Computed values

When the point defect Pd_Al in wurtzite aluminum nitride in P63mc (charge -1, spin 1, about Cs symmetry, nucleus: Al with 4 N at 1.85 to 1.91 Å, 3.09 Å from the atom with the most spin, mean of 2 alike) is calculated with DFT-HSE06 (remark: the isotropic part lacks core polarization), the isotropic ²⁷Al HFCC is -3.56 MHz and the ²⁷Al anisotropic hyperfine constant b (A∥ = a + 2b) is 0.43 MHz.